Calculated properties

sodium zinc bromide Na₂ZnBr₄ (space group Cmmm) by LDA -> calculated smallest direct gap 2.992 eV